Computed values

The (110) surface of AuCu2Zn in Pmm2 (4.3 Å film) was studied in HSE (remark: doubtful), where its work function Φ equals 4.56 eV.

Within PBEsol+DMFT, Ni2PbPtO6 in R3 is found to have a max. long-lived d moment (PM state) of 1.814 μ_B and a maximum instantaneous local moment of a d shell of 1.876 μ_B.

Within r2SCAN+rVV10, the (110) surface of RhW in P4/mmm (9.7 Å film) is found to have a work function Φ of 4.68 eV.

The (10-10) surface of LaNaSe2 in R-3m (12.5 Å film) was studied in sX-LDA (remark: doubtful: it includes the strain energy of another functional's geometry), where its surface energy equals 0.87 J m⁻².

Within r²SCAN, the (110) surface of Pd2ZnIn in Fm-3m (6.7 Å film) is found to have an average nearest-neighbor distance ⟨dNN⟩ of 2.668 angstrom, a distance between the top and bottom atomic planes of the slab of 4.927 angstrom and a closest atom–atom distance of 2.610 angstrom.

Within r²SCAN, NiPd2Te6 in P-31m is found to have an atomic volume of 24.5 A^3/atom.

A neutral vacancy on the Cl sublattice (site 1 of 2) in BrCl3Cs4 in I4/mmm (32-atom cell) was studied in HLE16, where its net spin magnetisation per cell equals 1.015 μ_B and its maximum local spin moment equals 0.014 μ_B.

Within r²SCAN, a substitutional Ru impurity at the Rh site in O4RhScZn in Imma (1 in 4) is found to have an a of 6.084 angstrom, a length of lattice vector b of 6.164 angstrom, a unit-cell parameter c of 8.473 angstrom, an avg. dopant–NN distance (6 neighbors) of 2.086 angstrom and a volumetric strain based on volume per atom of 0.206 %.

Within GGA-PBEsol, the (110) surface of InSbSn2 in I-42d (4.6 Å film) is found to have an electron affinity of 4.19 eV.

Within MACE-MPA-0 (machine-learned potential), Pd3PtSe8 in R-3 is found to have an atomic volume of 20.3 A^3/atom.

MgNiSc2 in P4/mmm was studied in optPBE-vdW, where its density of states N(E) averaged over approximately EF ± 0.4 eV equals 0.823 states/eV per atom.

AlC2RuZr4 in P-6m2 was studied in OFR2, where its density of states N(E) averaged over approximately EF ± 0.2 eV equals 0.624 states/eV per atom.